Calculated properties

Compound  Case  Method  Cleavage energy E$_{cl}$ [J/m²]
1T-CCl$_2$Sc$_2$  nanosheet, 1 layer  LDA  0.11